First-principles data

Compound  System  Method  Remark  Transition-state energy relative to the adsorbed state [eV]  Apparent activation energy relative to the separated reactants [eV]
methylated a-SiO$_{2}$ slab modeling SiOCH, bearing 2.8 Si-CH$_{3}$ groups and 1.4 OH groups per nm²  reaction O-H* + Si(nPr)Cl3 → O-Si(nPr)Cl2* + HCl (Si(nPr)Cl3 = trichloro(propyl)silane), lateral cell area: 1.45 nm²  optB88-vdW//r2SCAN+rVV10  r2SCAN+rVV10 missed its lab check on barriers; one patch of a glass that a learned potential made; the slab may have a lower form  1.16  0.27